DFT results

HSE06 gives the (100) surface of MnAuZn2 in I-4m2 (8.0 Å film) (remark: doubtful: it includes the strain energy of another functional's geometry) a surface energy of 1.10 J/m2.